Relaxed structures from a DFT study of these cases:
- C on O's site with added H near the interface of amorphous HfO2 on amorphous InGa3Zn2O8
- C on O's site near the interface of amorphous HfO2 on amorphous InGa3Zn2O8

They can include metastable forms and reference structures, such as a clean host or a free molecule. Learned potentials proposed many of the starting structures, and made any amorphous part.

A periodic cell (CGa30Hf40In10O159Zn20, charge -2), relaxed in HSE06:
260
Lattice="11 0 0 0 11 0 0 0 25.96" pbc="T T T"
O 6.307 8.419 0.01
Ga 0.904 4.853 0.152
O 0.69 1.343 0.378
Ga 1.831 9.363 0.562
O 4.325 10.989 0.649
O 4.535 5.765 0.728
O 0.53 8.081 0.825
O 10.314 5.84 0.899
O 3.467 8.471 0.904
Zn 4.805 1.885 1.01
In 9.792 2.457 1.108
O 7.754 9.981 1.284
O 1.854 5.512 1.639
Zn 7.34 0.863 1.705
O 7.194 5.851 1.709
Zn 7.094 7.979 1.79
In 9.812 9.81 1.829
O 1.052 10.371 1.935
O 6.267 2.602 2.137
Ga 4.525 9.78 2.097
Ga 1.421 1.288 2.152
O 3.172 2.025 2.175
Zn 5.76 4.56 2.156
Ga 0.524 6.759 2.242
O 9.03 7.774 2.341
O 0.602 3.027 2.38
O 9.376 0.869 2.464
O 8.905 3.731 2.538
In 3.486 6.772 2.461
Ga 8.885 5.615 2.571
Zn 2.637 3.843 2.685
O 5.237 8.082 2.865
O 5.784 0.047 2.97
O 1.724 7.851 3.114
O 4.233 4.915 3.352
O 3.337 10.173 3.447
O 10.595 5.782 3.513
Zn 4.051 0.998 3.725
Zn 7.611 2.83 3.669
Ga 1.508 9.652 3.728
Ga 0.163 4.063 3.888
O 10.296 9.648 3.949
O 1.168 0.75 4.069
O 8.18 6.058 4.314
In 10.076 0.782 4.528
O 1.896 4.306 4.513
In 9.05 7.966 4.495
Ga 6.746 10.668 4.476
O 7.105 8.901 4.645
Ga 5.462 7.884 4.736
O 3.476 6.916 4.846
O 7.995 1.016 4.907
O 10.239 2.95 5.009
O 6.544 3.64 4.997
Ga 3.447 5.079 5.143
O 3.643 1.994 5.248
Ga 7.22 5.197 5.6
O 1.603 9.279 5.563
O 5.889 6.442 5.742
O 5.835 0.258 5.943
In 1.882 1.262 6.027
Zn 5.042 2.941 6.132
Ga 2.777 8.032 6.121
O 4.576 8.705 6.312
O 9.775 7.886 6.4
O 10.795 0.319 6.551
Zn 0.018 9.314 6.705
Ga 7.404 1.159 6.794
Ga 10.389 3.418 6.797
O 4.008 4.545 6.806
O 10.571 5.179 7.127
Ga 4.732 10.389 7.1
O 1.007 2.65 7.294
O 7.964 5.16 7.295
O 3.003 10.993 7.342
O 9.034 2.32 7.495
O 6.252 2.387 7.51
Zn 5.675 7.215 7.476
Ga 9.086 6.648 7.594
O 2.091 7.406 7.69
O 8.273 10.74 7.675
O 7.442 7.726 8.064
Ga 9.823 0.671 8.171
Zn 0.911 5.899 8.204
O 0.435 9.737 8.629
O 5.735 10.422 8.601
Ga 4.163 4.649 8.737
In 7.666 3.583 8.827
Ga 7.43 9.426 8.834
O 4.549 6.668 8.938
Ga 2.188 10.314 8.863
Zn 1.73 2.621 9.002
O 10.259 6.878 9.11
Zn 5.401 1.613 9.202
O 3.706 2.864 9.15
O 5.91 4.57 9.454
Ga 2.846 7.389 9.461
O 3.45 9.181 9.549
O 2.36 5.45 9.562
O 7.248 1.764 9.755
O 1.948 0.744 9.935
O 9.909 0.957 9.988
Ga 10.698 8.643 9.971
O 8.927 9.228 10.017
O 9.243 4.018 10.166
In 6.277 6.497 10.301
O 6.372 8.853 10.453
Ga 9.572 5.818 10.568
O 1.343 7.827 10.618
Ga 4.85 9.932 10.625
O 4.788 0.757 10.832
O 1.175 3.103 10.765
Ga 8.258 1.003 10.979
Zn 0.48 0.408 11.08
In 3.212 2.002 11.246
Ga 1.815 4.802 11.339
C 8.094 6.632 11.417
Ga 7.909 8.622 11.633
O 0.023 5.356 11.659
O 3.467 4.005 11.808
O 0.014 9.562 11.812
In 10.187 3.149 11.928
O 4.917 6.608 11.961
O 7.951 10.579 12.125
O 4.413 9.436 12.35
O 8.202 2.053 12.531
Ga 1.055 8.068 12.512
Ga 4.718 4.966 12.646
O 10.808 1.247 12.687
Zn 7.799 5.221 12.756
O 2.569 1.004 12.949
O 2.046 6.356 12.875
Zn 9.806 10.541 13.012
Zn 5.554 8.097 13.119
O 6.271 4.135 13.179
O 0.993 3.658 13.335
O 10.563 7.418 13.511
O 7.399 8.428 13.478
Zn 3.293 10.304 13.543
O 9.374 4.413 13.664
Hf 0.212 5.496 13.839
Hf 7.277 0.95 14.008
O 2.014 8.666 14.092
Hf 1.242 1.87 14.193
Zn 8.879 7.661 14.387
O 4.248 5.157 14.506
Hf 3.13 6.9 14.671
O 8.794 10.755 14.657
O 5.445 1.913 14.8
O 4.89 7.88 14.962
Hf 5.685 3.909 15.16
O 0.508 0.08 15.286
O 10.554 2.455 15.287
O 1.66 5.656 15.325
O 6.138 10.523 15.257
O 8.049 2.137 15.419
O 3.193 10.596 15.475
O 2.495 2.537 15.613
O 7.278 4.996 15.688
O 10.181 5.739 15.685
Hf 9.177 3.961 15.781
Hf 9.719 0.834 16.061
O 8.075 7.824 16.139
Hf 1.512 9.514 16.127
Hf 4.734 0.594 16.256
Hf 6.237 8.725 16.293
O 2.66 7.653 16.584
O -0.001 8.063 16.722
Hf 0.739 6.167 17.038
O 0.16 3.944 17.161
O 5.397 3.965 17.167
Hf 2.002 3.051 17.398
O 10.084 10.34 17.484
O 5.559 7.18 17.567
O 4.88 9.753 17.57
O 6.114 1.162 17.674
O 8.554 4.262 17.71
Hf 6.905 5.557 17.799
Hf 9.161 8.448 17.764
O 3.625 1.791 17.918
O 9.542 1.813 17.891
O 7.466 9.596 17.924
O 2.224 9.993 17.901
O 2.336 4.959 18.017
Hf 3.712 8.098 18.352
O 1.117 1.598 18.537
O 8.285 6.794 18.71
Hf 5.388 2.766 18.84
Hf 10.122 3.604 18.898
O 10.834 5.74 18.911
O 1.739 7.547 19.055
Hf 10.263 0.408 19.183
Hf 2.802 0.394 19.323
Hf 6.616 10.958 19.265
O 6.249 4.666 19.499
O 10.177 8.388 19.573
O 3.924 6.45 19.664
O 7.053 2.054 19.846
Hf 1.859 5.653 19.913
O 4.768 0.903 20.003
O 3.51 9.418 20.033
O 8.532 10.778 20.102
O 0.914 3.827 20.212
O 0.907 10.714 20.201
O 8.981 4.486 20.321
O 10.028 2.035 20.434
O 4.276 3.42 20.441
Hf 9.512 6.474 20.442
Hf 0.969 8.731 20.548
O 6.277 9.76 20.939
O 2.476 1.546 21.099
Hf 4.793 5.329 21.168
Hf 7.616 3.323 21.286
O 0.452 6.745 21.301
O 8.145 7.683 21.349
Hf 0.688 2.27 21.496
O 2.73 5.59 21.742
Hf 4.487 9.047 21.845
Hf 8.218 9.629 21.81
Hf 4.286 1.996 22.01
O 6.666 4.938 22.03
O 5.362 7.186 22.008
O 10.364 9.444 21.964
O 2.374 8.424 22.091
O 6.279 2.161 22.519
O 9.162 5.722 22.523
O 4.325 10.954 22.531
O 8.738 2.807 22.899
O 4.281 3.961 22.909
Hf 7.283 6.705 22.972
O 0.547 3.456 23.087
Hf 1.708 6.771 23.07
O 0.511 0.93 23.217
O 7.211 8.755 23.457
O 8.763 10.746 23.493
Hf 9.737 4.324 23.816
Hf 10.759 10.151 23.767
O 3.222 1.69 24.011
O 0.433 8.208 23.98
O 4.307 8.913 24.012
Hf 7.146 2.233 24.416
O 3.154 6.358 24.404
O 0.353 5.782 24.469
O 5.832 5.979 24.48
Hf 3.983 10.842 24.559
O 6.141 0.323 24.698
Hf 1.331 2.17 24.666
Hf 4.197 4.496 24.786
O 8.462 6.736 24.771
O 8.082 3.987 24.992
O 1.959 10.299 24.958
Hf 7.558 9.953 25.128
O 5.469 3.016 25.409
O 2.374 3.825 25.445
Hf 10.245 7.35 25.374
Hf 4.668 7.46 25.381
O 10.722 3.484 25.504
O 9.672 9.426 25.497
Zn 7.277 5.518 25.807
O 8.273 1.348 25.88

A periodic cell (CGa30HHf40In10O159Zn20, charge -1), relaxed in r2SCAN:
261
Lattice="11 0 0 0 11 0 0 0 25.96" pbc="T T T"
O 6.256 8.396 0.015
Ga 0.866 4.841 0.173
O 0.646 1.337 0.39
Ga 1.801 9.365 0.552
O 4.509 5.74 0.737
O 4.269 10.985 0.659
O 0.477 8.099 0.838
O 10.271 5.833 0.931
O 3.43 8.453 0.91
Zn 4.774 1.88 0.989
In 9.757 2.438 1.106
O 7.702 9.963 1.302
Zn 7.295 0.854 1.7
O 1.826 5.512 1.658
O 7.171 5.854 1.7
Zn 7.067 7.97 1.786
In 9.791 9.798 1.815
O 1.055 10.373 1.946
Ga 1.414 1.292 2.144
O 6.226 2.615 2.134
Zn 5.707 4.566 2.08
Ga 4.494 9.769 2.091
O 3.166 2.029 2.184
Ga 0.502 6.773 2.255
O 9.009 7.772 2.334
O 0.595 3.036 2.388
O 9.348 0.851 2.466
O 8.893 3.724 2.549
Ga 8.881 5.612 2.531
In 3.466 6.761 2.47
Zn 2.63 3.843 2.701
O 5.224 8.075 2.864
O 5.769 0.053 2.962
O 1.708 7.849 3.143
O 4.238 4.897 3.375
O 10.581 5.8 3.546
O 3.346 10.162 3.486
Zn 7.556 2.859 3.63
Zn 4.06 1.005 3.717
Ga 1.503 9.652 3.737
Ga 0.16 4.075 3.892
O 10.308 9.634 3.965
O 1.173 0.755 4.069
O 8.16 6.045 4.286
Ga 6.745 10.648 4.45
In 10.083 0.789 4.509
In 9.059 7.943 4.49
O 1.895 4.29 4.554
Ga 5.446 7.878 4.727
O 7.101 8.884 4.673
O 8.011 0.982 4.916
O 3.469 6.898 4.873
O 10.235 2.966 5.027
O 6.585 3.569 5.08
Ga 3.467 5.049 5.172
O 3.671 1.989 5.26
Ga 7.209 5.189 5.563
O 1.613 9.295 5.59
O 5.888 6.436 5.737
O 5.843 0.253 5.933
In 1.899 1.243 6.023
Ga 2.765 8.018 6.14
Zn 5.058 2.902 6.175
O 4.577 8.688 6.342
O 9.759 7.885 6.433
O 10.815 0.322 6.55
Zn 0.013 9.312 6.696
Ga 7.435 1.103 6.756
Ga 10.437 3.41 6.802
O 4.071 4.527 6.844
Ga 4.733 10.386 7.093
O 1.053 2.66 7.299
O 7.93 5.195 7.282
O 10.537 5.158 7.267
O 3.013 10.996 7.376
Zn 5.68 7.223 7.455
O 6.313 2.33 7.557
O 9.089 2.316 7.553
Ga 9.092 6.646 7.631
O 2.066 7.422 7.727
O 8.307 10.759 7.747
Ga 9.911 0.629 8.203
O 7.432 7.702 8.174
Zn 0.908 5.902 8.288
O 5.774 10.465 8.575
In 7.699 3.596 8.682
O 0.385 9.796 8.652
Ga 4.21 4.639 8.791
O 4.581 6.635 8.927
Ga 7.433 9.443 8.877
Ga 2.185 10.304 8.887
Zn 1.754 2.631 9.009
O 3.748 2.839 9.128
Zn 5.461 1.525 9.173
O 10.208 6.898 9.191
Ga 2.871 7.375 9.479
O 5.983 4.545 9.596
O 2.37 5.457 9.597
O 3.469 9.17 9.562
O 1.944 0.744 9.959
O 9.931 1.016 10.032
Ga 10.675 8.679 10.016
O 7.194 1.991 10.059
O 8.932 9.378 10.102
In 6.341 6.603 10.271
O 8.936 4.08 10.414
O 6.396 8.911 10.473
O 1.33 7.844 10.607
Ga 9.55 5.866 10.697
Ga 4.842 9.909 10.686
O 4.838 0.73 10.805
O 1.164 3.101 10.766
Ga 8.324 0.888 11.005
Zn 0.494 0.426 11.145
In 3.286 1.995 11.199
Ga 1.844 4.789 11.399
Zn 7.198 3.443 11.507
C 8.123 6.807 11.46
O 3.539 4.021 11.688
O 0.013 5.293 11.68
Ga 7.918 8.758 11.759
O 4.93 6.725 11.878
O 0.071 9.6 11.872
In 10.25 3.132 11.98
O 7.774 10.645 12.238
H 7.858 6.263 12.374
O 4.464 9.4 12.395
O 8.297 2.082 12.5
Ga 4.711 5.078 12.527
Ga 1.114 8.044 12.503
O 10.94 1.287 12.812
O 2.09 6.332 12.847
O 2.766 0.932 12.916
O 6.241 4.16 12.944
Zn 5.616 8.072 13.185
O 1.292 3.71 13.339
O 10.593 7.414 13.476
Zn 10.329 10.41 13.46
O 7.451 8.416 13.595
Zn 3.407 10.229 13.646
O 9.705 4.175 13.801
Hf 0.243 5.507 13.863
Hf 7.412 0.784 14.078
Hf 1.523 1.931 14.095
O 2.083 8.624 14.084
O 4.3 5.23 14.387
Zn 8.887 7.507 14.519
O 5.711 2.02 14.674
Hf 3.154 6.904 14.705
O 8.913 10.657 14.768
Hf 5.761 4.01 15.014
O 4.866 7.948 14.99
O 0.522 10.807 15.053
O 8.447 2.118 15.339
O 6.097 10.628 15.281
O 1.658 5.631 15.371
O 2.997 2.413 15.498
O 3.282 10.576 15.545
O 7.353 5.043 15.573
O 10.087 5.919 15.627
O 0.347 2.22 15.748
Hf 9.155 4.063 15.802
Hf 9.928 0.842 16.113
Hf 4.598 0.984 16.097
Hf 1.547 9.456 16.147
O 7.947 7.782 16.218
Hf 6.184 8.841 16.37
O 2.663 7.648 16.608
O 10.976 8.1 16.708
O 5.419 3.939 17.003
Hf 1.82 2.985 17.143
O 10.966 4.109 17.088
Hf 0.682 6.199 17.069
O 5.475 7.186 17.537
O 10.147 10.373 17.505
O 5.951 1.212 17.598
O 8.448 4.278 17.72
Hf 6.868 5.646 17.77
Hf 9.138 8.482 17.751
O 9.504 1.824 17.894
O 3.499 1.88 17.891
O 4.962 9.704 17.903
O 7.511 9.711 17.853
O 2.168 10.063 17.899
O 2.193 4.816 18.018
Hf 3.686 8.088 18.41
O 1.044 1.753 18.545
O 8.235 6.845 18.718
Hf 5.287 2.849 18.776
Hf 10.048 3.642 18.905
O 10.754 5.768 18.915
O 1.656 7.516 18.999
Hf 6.404 10.924 19.179
Hf 10.075 0.407 19.253
Hf 2.684 0.489 19.303
O 6.075 4.785 19.39
O 10.135 8.437 19.554
O 3.84 6.463 19.662
O 6.922 2.104 19.783
Hf 1.783 5.62 19.91
O 4.638 0.922 19.979
O 3.272 9.418 20.091
O 8.354 10.796 20.102
O 0.783 10.785 20.185
O 0.735 3.89 20.318
O 8.865 4.523 20.288
O 4.204 3.437 20.421
O 9.864 2.07 20.462
Hf 9.463 6.5 20.454
Hf 0.973 8.768 20.51
O 6.136 9.734 20.903
O 2.377 1.595 21.122
Hf 4.749 5.325 21.148
Hf 7.609 3.247 21.278
O 0.406 6.787 21.279
O 8.059 7.687 21.334
Hf 0.571 2.274 21.516
O 2.665 5.587 21.736
Hf 8.086 9.633 21.798
Hf 4.378 9.041 21.855
O 10.256 9.473 21.929
Hf 4.222 2.002 21.982
O 6.641 4.902 21.968
O 5.291 7.173 22.009
O 2.286 8.436 22.146
O 6.233 2.131 22.503
O 9.131 5.724 22.509
O 4.248 10.957 22.52
O 8.712 2.783 22.922
O 4.245 3.96 22.891
Hf 7.223 6.68 22.952
O 0.495 3.458 23.116
Hf 1.633 6.759 23.066
O 0.426 0.925 23.227
O 7.134 8.727 23.464
O 8.652 10.757 23.483
Hf 10.65 10.146 23.733
Hf 9.68 4.339 23.837
O 3.175 1.705 24.011
O 0.334 8.203 23.965
O 4.258 8.913 24.016
Hf 7.109 2.206 24.405
O 3.093 6.346 24.405
O 0.302 5.782 24.497
O 5.78 5.959 24.463
Hf 3.928 10.853 24.555
O 6.075 0.314 24.705
Hf 1.28 2.157 24.665
Hf 4.143 4.472 24.771
O 8.42 6.696 24.759
O 8.021 3.972 24.999
O 1.918 10.304 24.952
Hf 7.485 9.934 25.135
O 5.427 3.002 25.401
Hf 4.614 7.447 25.363
Hf 10.183 7.352 25.383
O 10.672 3.485 25.516
O 2.329 3.813 25.462
O 9.594 9.422 25.489
Zn 7.209 5.505 25.8
O 8.222 1.323 25.888

A periodic cell (CGa30HHf40In10O159Zn20, charge +1), relaxed in r2SCAN:
261
Lattice="11 0 0 0 11 0 0 0 25.96" pbc="T T T"
O 6.296 8.387 0.019
Ga 0.858 4.859 0.187
O 0.625 1.332 0.369
Ga 1.815 9.35 0.55
O 4.515 5.739 0.724
O 4.287 10.975 0.662
O 0.562 8.023 0.801
O 3.455 8.448 0.916
Zn 4.759 1.882 0.971
O 10.264 5.836 0.954
In 9.74 2.42 1.089
O 7.694 9.954 1.344
Zn 7.277 0.846 1.736
O 1.827 5.487 1.685
O 7.18 5.858 1.712
Zn 7.081 7.963 1.809
In 9.777 9.807 1.863
O 1.017 10.345 1.936
Ga 1.397 1.27 2.126
O 6.207 2.603 2.136
Zn 5.704 4.568 2.063
Ga 4.498 9.746 2.094
O 3.148 2.007 2.165
Ga 0.509 6.762 2.271
O 0.577 3 2.403
O 9.045 7.773 2.351
O 9.331 0.856 2.496
O 8.904 3.716 2.538
Ga 8.902 5.602 2.519
In 3.467 6.743 2.466
Zn 2.615 3.818 2.692
O 5.226 8.047 2.878
O 5.777 0.021 2.997
O 1.711 7.836 3.165
O 4.24 4.861 3.365
O 3.33 10.15 3.466
Zn 7.544 2.897 3.59
O 10.596 5.785 3.569
Zn 4.068 0.987 3.67
Ga 1.497 9.636 3.742
Ga 0.159 4.05 3.901
O 10.324 9.611 4.021
O 1.169 0.726 4.067
O 8.184 6.013 4.291
In 10.089 0.798 4.526
In 9.104 7.89 4.526
Ga 6.761 10.573 4.465
O 1.898 4.233 4.569
Ga 5.475 7.806 4.726
O 7.127 8.809 4.687
O 3.477 6.84 4.879
O 8.04 0.867 4.988
O 10.223 2.979 5.074
O 6.656 3.515 5.113
O 3.715 1.919 5.249
Ga 3.478 4.988 5.16
Ga 7.261 5.149 5.576
O 1.645 9.284 5.614
O 5.903 6.358 5.736
O 5.884 0.116 5.997
In 1.945 1.172 5.996
Zn 5.112 2.825 6.13
Ga 2.782 7.974 6.127
O 4.607 8.596 6.37
O 9.789 7.814 6.501
O 10.825 0.295 6.566
Zn 0.004 9.292 6.663
Ga 7.447 0.96 6.789
Ga 10.488 3.381 6.849
O 4.094 4.426 6.824
Ga 4.768 10.268 7.147
O 1.119 2.619 7.269
O 7.93 5.173 7.325
Zn 5.732 7.141 7.447
O 3.072 10.953 7.398
O 6.337 2.222 7.54
O 10.51 5.105 7.46
O 9.157 2.294 7.647
O 2.119 7.402 7.748
Ga 9.148 6.591 7.75
O 8.358 10.672 7.844
Ga 9.952 0.603 8.225
Zn 0.932 5.944 8.301
O 7.479 7.604 8.256
In 7.67 3.54 8.637
Ga 4.196 4.504 8.731
O 0.415 9.824 8.655
O 5.826 10.33 8.654
O 4.652 6.52 8.911
Ga 7.487 9.338 8.909
Ga 2.252 10.188 8.871
Zn 1.835 2.359 8.951
Zn 5.466 1.425 9.143
O 3.769 2.684 9.148
O 10.318 7.011 9.335
O 2.423 5.33 9.512
Ga 2.992 7.29 9.464
O 3.598 9.086 9.489
O 5.906 4.335 9.581
O 2.089 0.584 10.008
O 7.227 1.885 9.991
O 9.907 0.894 10.085
Ga 10.832 8.785 10.079
In 6.386 6.398 10.261
O 8.962 9.185 10.277
O 6.466 8.702 10.538
O 8.527 4.192 10.61
O 1.51 7.864 10.589
O 1.043 2.827 10.661
Ga 4.905 9.802 10.666
O 4.997 0.63 10.867
Ga 8.311 0.87 11.048
Ga 1.81 4.459 11.114
C 8.211 5.545 11.128
Ga 9.926 6.395 11.136
Zn 0.57 0.577 11.159
In 3.399 1.829 11.233
Zn 6.809 3.213 11.411
O 0.143 5.074 11.546
O 3.466 3.887 11.66
O 4.94 6.599 11.788
Ga 7.89 8.911 11.79
O 0.223 9.667 11.877
In 10.085 3.152 11.974
H 7.894 5.431 12.168
O 7.662 10.655 12.298
O 4.464 9.302 12.377
O 8.179 2.084 12.498
Ga 1.3 8.075 12.457
Ga 4.506 5.041 12.562
O 10.855 1.339 12.811
O 10.584 7.219 12.758
O 2.722 0.874 12.94
O 6.026 4.031 12.878
O 2.227 6.411 12.951
O 7.581 7.742 13.114
Zn 5.601 7.916 13.116
O 1.335 3.691 13.343
Zn 10.389 10.464 13.455
O 9.744 4.258 13.719
Zn 3.475 10.197 13.665
Hf 0.413 5.476 13.768
Hf 7.356 0.861 14.129
Hf 1.462 1.9 14.11
O 2.006 8.657 14.146
O 4.335 5.266 14.439
Zn 8.467 6.875 14.63
O 5.657 2.056 14.73
O 8.919 10.724 14.714
Hf 3.184 6.951 14.779
O 4.944 7.975 14.938
Hf 5.862 4.066 14.975
O 0.558 10.967 15.081
O 8.375 2.189 15.336
O 7.494 5.146 15.287
O 6.098 10.64 15.268
O 1.695 5.642 15.396
O 10.156 6 15.448
O 2.884 2.357 15.53
O 0.137 2.423 15.642
O 3.324 10.545 15.553
Hf 9.311 4.046 15.752
Hf 9.884 0.907 16.103
Hf 4.55 1.026 16.133
O 7.874 7.893 16.169
Hf 1.525 9.537 16.179
Hf 6.122 8.916 16.457
O 2.643 7.723 16.636
O 10.962 8.166 16.685
O 5.552 4.035 16.975
Hf 1.792 3.083 17.146
O 10.981 4.233 17.087
Hf 0.708 6.296 17.073
O 5.422 7.232 17.546
O 10.142 10.449 17.489
O 5.916 1.254 17.607
O 8.453 4.406 17.567
Hf 9.12 8.556 17.726
Hf 6.833 5.714 17.825
O 9.462 1.913 17.871
O 3.495 2.003 17.91
O 7.492 9.782 17.869
O 2.158 10.167 17.901
O 2.204 4.895 18.033
O 4.934 9.761 17.969
O 1.009 1.821 18.473
Hf 3.645 8.146 18.471
O 8.217 6.938 18.689
Hf 5.285 2.921 18.775
Hf 10.002 3.731 18.888
O 10.729 5.853 18.887
O 1.623 7.584 18.992
Hf 10.038 0.485 19.248
Hf 6.385 10.995 19.231
Hf 2.658 0.578 19.323
O 6.031 4.879 19.397
O 10.113 8.522 19.53
O 3.804 6.545 19.717
O 6.904 2.167 19.78
Hf 1.749 5.686 19.929
O 4.614 0.976 19.991
O 3.214 9.493 20.11
O 8.341 10.863 20.129
O 8.765 4.6 20.184
O 0.746 10.874 20.173
O 0.677 3.955 20.285
O 9.819 2.16 20.449
O 4.218 3.485 20.429
Hf 9.447 6.56 20.435
Hf 0.938 8.845 20.535
O 6.128 9.79 20.944
O 2.34 1.7 21.11
Hf 4.718 5.366 21.195
Hf 7.621 3.284 21.303
O 0.387 6.851 21.266
O 8.05 7.732 21.324
Hf 0.522 2.353 21.536
O 2.623 5.601 21.749
Hf 8.09 9.672 21.824
Hf 4.349 9.079 21.872
O 10.265 9.523 21.934
Hf 4.204 2.047 21.996
O 6.623 4.924 21.968
O 5.294 7.215 22.029
O 2.27 8.468 22.158
O 9.127 5.705 22.422
O 6.226 2.162 22.494
O 4.198 10.996 22.515
O 4.232 4.002 22.899
Hf 7.237 6.693 22.937
O 8.701 2.839 22.952
O 0.459 3.521 23.127
Hf 1.618 6.787 23.085
O 0.422 0.963 23.217
O 7.229 8.716 23.514
O 8.665 10.793 23.509
Hf 10.656 10.182 23.757
Hf 9.624 4.431 23.9
O 3.156 1.739 24.02
O 0.292 8.22 23.956
O 4.285 8.948 24.015
Hf 7.103 2.198 24.408
O 3.101 6.383 24.399
O 0.306 5.811 24.518
O 5.799 5.977 24.46
Hf 3.913 10.885 24.559
O 6.061 0.317 24.681
Hf 1.256 2.204 24.659
O 8.505 6.51 24.703
Hf 4.135 4.493 24.794
O 1.915 10.292 24.95
O 8.011 3.919 25.083
Hf 7.492 9.974 25.175
O 5.411 3.003 25.395
Hf 10.181 7.377 25.404
Hf 4.638 7.471 25.351
O 10.662 3.506 25.526
O 2.321 3.841 25.469
O 9.597 9.421 25.526
Zn 7.189 5.489 25.811
O 8.195 1.265 25.898
